First-principles data

| Crystal | Space group | System | Functional | Result |
|---|---|---|---|---|
| Ti4VGe3 | C2/c | Mo substituting for V, 1 in 4 | DFT-r2SCAN | a 11.11 Å; unit-cell parameter b 9.918 Å; unit-cell parameter c 5.019 Å; mean dopant–neighbour distance over the 6 closest atoms 2.568 Å; volume change per atom 0.479 % |
| tetragonal YRuPdSi2 | I-4m2 | Pb_Si, substitution level 1/10 | DFT-r2SCAN | a 4.093 Å; unit-cell parameter c 10.22 Å; mean dopant–neighbour distance over the 5 closest atoms 2.656 Å; volume change per atom 3.601 % |
| tetragonal Fe7Co | P4/mmm | Al_Fe (site 1 of 4), substitution level 1/28 | DFT-PBEsol | a 3.962 Å; unit-cell parameter c 5.609 Å; mean dopant–neighbour distance over the 8 closest atoms 2.470 Å; volume change per atom 0.583 % |
| tetragonal RhNiAl2 | P4/mmm | Pt_Rh (next to 8 Al and 6 Ni), 8.33% Pt-doped | DFT-r2SCAN | a 4.066 Å; unit-cell parameter c 9.191 Å; mean dopant–neighbour distance over the 14 closest atoms 2.728 Å; volume change per atom 0.349 % |
| orthorhombic SrSnO3 | Imma | Ir_Sn, substitution level 1/6 | DFT-PBEsol | a 5.671 Å; unit-cell parameter b 8.017 Å; unit-cell parameter c 5.746 Å; mean dopant–neighbour distance over the 6 closest atoms 2.020 Å; volume change per atom -1.317 % |
| rhombohedral KYTe2 | R-3m | - | DFT-r2SCAN | a 4.492 Å; unit-cell parameter c 24.52 Å; volumetric mass density 4.455 g cm⁻³; mean NN distance 3.210 Å; shortest nearest-neighbor distance 3.109 Å |
| monoclinic PtInF6 | C2/m | - | rVV10 | a 5.413 Å; unit-cell parameter b 8.257 Å; unit-cell parameter c 5.361 Å |
| Zr4GaGe7 | C2 | Zn substituting for Ga, 1 in 4 | DFT-r2SCAN | a 5.368 Å; unit-cell parameter b 5.367 Å; unit-cell parameter c 15.34 Å; mean dopant–neighbour distance over the 8 closest atoms 2.805 Å; volume change per atom -0.058 % |